First-principles data

| Formula | Space group | Method | Average DOS within approximately ±0.2 eV of the Fermi level [states/eV per atom] | Mean Fermi velocity ⟨vF⟩ [10⁵ m/s] |
|---|---|---|---|---|
| IrCr | Cmmm | HSE | 0.575 | 4.187 |